First-principles data

## Nb7Fe6B8 (P6/m)
r²SCAN results
average Bader volume of Nb: 12.2 Å^3
average Bader volume of Fe: 11.7 Å^3
average Bader volume of B: 9.2 Å^3